Simulation summary

Formula	Space group	System	Method	Remark	Highest-frequency Γ mode without LO–TO splitting [1/cm]
FeCo4Pt	F-43m	-	r2SCAN	without LO-TO splitting	388
Hf2ZrCo3	P4/mmm	-	PBEsol	without LO-TO splitting	188
ordered Ga2.5Al0.5NSb2	C2	-	PET-MAD-S 1.6 (machine-learned potential)	without LO-TO splitting	562
FeNi8Cu2	C2/m	-	MACE-MPA-0 (machine-learned potential)	without LO-TO splitting	247
Fe5MnNi6	Immm	-	SevenNet-l3i5 (machine-learned potential)	without LO-TO splitting	273
SbScO3	R3m	-	MACE-MPA-0 (machine-learned potential)	without LO-TO splitting	614
ordered Ga0.5Al0.5P0.5As0.5	Pmm2	-2% biaxial strain in the (001) plane	PBEsol	without LO-TO splitting	431
CoNi5Al2	I4/mmm	-	EAM (force field)	without LO-TO splitting	346